Simulation summary

Crystal & Case & Functional & Remark & Height of the +2/+1 charge-state transition level above the valence band maximum of monoclinic ZrO$_{2}$ [eV] & (+2/+1) defect level below E$_{C}$ of monoclinic ZrO$_{2}$ [eV] & Thermodynamic transition level ε(+2/+1) relative to the valence band maximum of amorphous SiO$_{2}$ [eV] & (+2/+1) charge transition level below the CBM of amorphous SiO$_{2}$ [eV] \\
\hline
O vacancy near the interface of m-ZrO$_{2}$(001) on a-SiO$_{2}$ & 0.5 Å inside m-ZrO$_{2}$ from interface #2, site bound to 1 Si plus 2 Zr & HSE & one site in one model; a metastable level; a nearby site is lower; a lower state of another sort isn't counted; this method missed its lab check & 4.74 & 0.47 & 5.36 & 2.11 \\